PBEsol gives a neutral platinum-on-selenium antisite defect in 1T-platinum diselenide (27-atom cell) a density of states within about 0.4 eV of the Fermi energy of 0.250 states/eV per atom.

PET-OMat-S (machine-learned potential) gives MnCoSn2O6 (R3) (remark: not the ground state) a compression modulus of 158 GPa.

PBEsol predicts that Cr substituting for Ni in ilmenite NiTiO3 (R-3) (1 in 8) (remark: not the ground state; doubtful) has a largest on-site spin moment of 2.286 μB.

SevenNet-0 (machine-learned potential) predicts that Cd3Mg2ZnS4Se2 (P3m1) has an elastic stiffness coefficient c44 of 11.62 GPa, a Γ-point frequency of the computational cell's topmost phonon branch of 328.2 cm^-1 and a formation energy referenced to the P3m1 phases of Cd3Zn3S4Se2 and Cd3Mg3S4Se2 of -3.007 meV/atom.

LDA predicts that the Zr2NiP(010) surface (P21/m) (5.5 Å film) (remark: doubtful: it includes the strain energy of another functional's geometry) has a surface energy per unit area of 2.37 J m-2.

PBE predicts that the L12 Fe3Ni(111) surface (4.0 Å film) has a vacuum work function of 4.59 eV.

PBE+D3 predicts that the (11-20) surface of ZnAl (R-3m) (5.7 Å film) has a calculated energy gap of 0.00 eV.

HSE06@PBE gives a freestanding sheet of Bi3Sb3Se2STe6 (remark: doubtful) an EA of 3.84 eV.

PBEsol gives a (001)-cut slab of Mg2Ag (about 10 Å thick, with Zn for the outermost Mg) (remark: doubtful) a density of states within about 0.2 eV of the Fermi energy of 0.299 states/eV per atom.

revPBE gives a neutral tungsten vacancy defect (site 2 of 3) in TaW3S8 (Pmm2) (24-atom cell) a density of states within about 0.4 eV of the Fermi energy of 0.540 states/eV per atom.

revPBE gives a (110)-cut slab of nickel monoaluminide (about 8 Å thick, with Ti for the outermost Al) a vacuum work function of 3.95 eV.

PBE predicts that the NaCl-type strontia(001) surface (7.8 Å film) has a VBM depth below vacuum of 3.60 eV.

SevenNet-l3i5 (machine-learned potential) gives Cd2Mg5Zn3Te10 (Pm) a heat of formation of -0.67 eV per atom.

rSCAN predicts that Ti substituting for Sc in C15 ScAl2 (Fd-3m) (1 in 8) has a density of states within about 0.4 eV of the Fermi energy of 0.497 states/eV per atom.

PBEsol gives the BaAl4(100) surface (I4/mmm) (18.1 Å film) a surface energy per unit area of 0.87 J m-2.

PBEsol gives Mn substituting for Cu in Al2Cu (P-3m1) (1 in 9) a ΔE_sub of 0.38 eV.